DFT results

Task: estimate the PBE0-D3(BJ)/SMD//B3LYP-D4 result for the aqueous cleavage of the Sc-N bond of Sc(OH)2(H2O)-NHSc(OH)2(H2O) (a cluster model of ScN) by HF with H3O⁺ (3 further explicit waters, etchant at 1 mol/L, its parts already together, a path on which the metal first binds the new group) (remark: this method missed its lab check; the metal has fewer neighbors than in many solids, so may react far more easily than its film; the metal may hold too few waters; ωB97M-V's barriers on metals are below measured ones; forms with a further bridge, which can be much lower, were left out).
Answer: ΔG‡ at 25 °C (maximum rise in G from the reactants or any prior minimum) 42.6 kJ/mol and log10(k_Eyring/s⁻¹) per bond at 25 °C with 1 mol/L pre-associated etchant 5.3

Task: estimate the r2SCAN-D4/SMD//B3LYP-D4 result for the Hf–N bond-breaking step in wet etching of surface-oxidized hafnium nitride by aqueous H2O2 (HfF3-NHHf(OH)3 cluster, no O–O scission) (3 further explicit waters, etchant at 1 mol/L, a path on which the metal first binds the new group) (remark: this method missed its lab check; the metal has fewer neighbors than in many solids, so may react far more easily than its film; the metal may hold too few waters; ωB97M-V's barriers on metals are below measured ones; forms with a further bridge, which can be much lower, were left out).
Answer: ΔG‡ at 25 °C (maximum rise in G from the reactants or any prior minimum) 64.1 kJ/mol and log10 of the reaction rate per bond in 1/s from the Eyring equation at 25 °C with 1 M etchant 1.6